Computed values

Crystal	Space group	Case	Theory	Tensile surface stress averaged over directions [N/m]
Ag$_2$CuGeS$_4$ (110) surface	I$\bar{4}$, tetragonal	terminated by half a plane of AgCu over S	r²SCAN	0.0
Ge$_2$Sb$_2$Te$_5$ (010) surface	Cm, monoclinic	terminated by Ge$_2$Sb$_2$Te$_5$ over Ge$_2$Sb$_2$Te$_5$	r2SCAN+rVV10	-0.2
ε-Co$_3$N (11$\bar{2}$1) surface	-	terminated by half a plane of N over 3 Co	r²SCAN	1.6
UPd2Ge2	I4/mmm, tetragonal	(103) surface, top layer Pd, then Ge	r²SCAN	1.0
CaFe$_3$O$_5$ (001) surface	Cmcm, orthorhombic	terminated by half a plane of Fe over O	r2SCAN+U	0.9
NbCoB$_2$ (101) surface	Pnma, orthorhombic	terminated by 2 Co over 2 B	r²SCAN	2.8
Y$_4$CS$_2$ (201) surface	Cmmm, orthorhombic	terminated by Y over Y$_2$CS$_2$	r²SCAN	1.1
SmCrGe$_3$ (10$\bar{1}$1) surface	P6$_3$/mmc, hexagonal	terminated by half a plane of Cr over Sm	r²SCAN	0.7